Computed values

Mn2B (I4/mcm), -1.5% uniaxial strain along [100] / WC / DOS near EF (about ±0.2 eV) 0.828 states/eV per atom
monoclinic MnNi8Cu2 (#12) / DFT-r2SCAN / mean distance d_avg of the 12 nearest atoms from the Ni site 2.488 Å
tetragonal Zr4AuIn3 (#123) / r2SCAN+SOC / DOS near EF (about ±0.2 eV) 0.610 states/eV per atom
monoclinic Sc5HfN6 (#12) / DFT-r2SCAN / lattice constant a 5.521 Å / length of lattice vector b 9.557 Å / c 5.519 Å / crystal density 5.895 g/cm^3 / mean nearest-neighbor separation 2.233 Å / β (conventional cell) 109.5 degrees
orthorhombic La3ScTi5Ga6 (#22) / DFT-r2SCAN (remark: doubtful: it includes the strain energy of another functional's geometry) / ΔHf -0.47 eV per atom
orthorhombic Ni3Fe (#59), under biaxial strain of -3% in the (001) plane / DFT-r2SCAN / total magnetic moment per atom 1.24 μ_B/atom; vs experiment: unstrained Ni3Fe (Cu3Au type, Pm-3m): saturation moment per atom 1.2 μB (ordered, approximate)
monoclinic BaSbO3 (#12) / DFT-HSE06 / d_min(Sb–first shell) 2.006 Å / maximum first-shell Sb–neighbour separation r_max 2.243 Å
monoclinic Sn4P5 (#12) / WC / DOS near EF (about ±0.2 eV) 0.437 states/eV per atom
orthorhombic Sc2CoRh3Sn2 (#69) / optB88-vdW / DOS near EF (about ±0.2 eV) 0.639 states/eV per atom
tetragonal KGaGeO4 (#82) / DFT-PBEsol / single-crystal elastic constant C33 47.56 GPa / single-crystal elastic constant C44 19.85 GPa / polycrystalline Poisson's ratio ν (Hill average) 0.289 / vL (polycrystal) 4.546 km/s / polycrystalline shear wave velocity 2.475 km/s / elastic-constant Debye temperature TD 326.7 K
cubic Pb7SnSe8 (#225) / Hartree-Fock / computed Eg^dir 4.656 eV
tetragonal CoNi3 (#129) / DFT-PBEsol / frequency of the lowest Γ-point optical mode (negative values denote imaginary frequencies) 91.70 1/cm
As2SO2 (C2), +1.5% biaxial strain in the (001) plane / HSE06+D3 / lattice constant a 10.15 Å / length of lattice vector b 4.531 Å / c 5.050 Å / crystal density 3.410 g/cm^3 / mean nearest-neighbor separation 1.890 Å / d_min(O–first shell) 1.795 Å
monoclinic HfZr2VTe8 (#12) / rev-vdW-DF2 / cell volume per atom 28.6 Å³ per atom
tungsten disulfide (WS2), freestanding sheet, both in-plane lattice constants changed by +0.5% / DFT-PBEsol / energy difference ΔE with respect to the unstrained lattice 0.680 meV per atom / average in-plane stress (tensile positive) 0.914 N/m
Mg2Gd3Cd (Cmmm), on the lattice of Mg2Gd3In / DFT-PBEsol / total magnetic moment per atom 3.80 μ_B/atom